First-principles data

Crystal & Space group & Case & Functional & Result \\
\hline
Lu2Ni12P7 & P-6 & +4.5% biaxial strain in the (0001) plane & PBEsol & atomic volume 12.3 A^3/atom \\
Ta$_2$Nb$_2$CN$_3$ & P4/mmm & 8 GPa & r²SCAN & atomic volume 10.6 A^3/atom \\
MgGeN$_2$ & P3m1 & - & PET-OMat-S (machine-learned potential) & elastic modulus C$_{44}$ 57.30 GPa \\
Pb$_3$Sn$_3$S$_5$Se & Cm & ε$_{biax}$ = -4.5% in the (001) plane, all other strains zero & PBEsol & mean in-plane normal stress in the tension-positive convention -8.071 GPa \\
CuHg$_3$S$_4$ & Pmm2 & biaxially strained by +2% in the (010) plane & PET-OMAD-S (machine-learned potential) & atomic volume 23.2 A^3/atom \\
Sn$_2$TeS$_2$Se & - & two-dimensional crystal & PBE & density of states within about 0.2 eV of the Fermi energy 0.200 states/eV per atom \\
In2GaSb3 & P3m1 & - & PET-OMat-S (machine-learned potential) & atomic volume 34.4 A^3/atom \\
GeSi$_3$ & C2/m & 2 GPa & Tersoff (force field) & lowest q = 0 optical phonon frequency ν$_{opt}$ (minus sign if imaginary) 142.2 cm-1 \\